1. diamond cubic Si (space group Fd-3m), Sb on Si's site next to Te on Si's site, charge 0, spin 1/2, about C3v symmetry, nucleus: Sb with 3 Si at 2.54 Å and 1 Te at 3.25 Å, part of the defect, 4.05 Å from the atom with the most spin: PBEsol on HSE06 geometries (remark: the cell is far too small for this state; rough, as it's sensitive to the k-mesh; the isotropic part lacks core polarization; in a test radical the isotropic part was over 25% off the all-electron value) isotropic ¹²¹Sb hyperfine coupling a 6.73 MHz, axial ¹²¹Sb hyperfine coupling b (A∥ = a + 2b) 1.27 MHz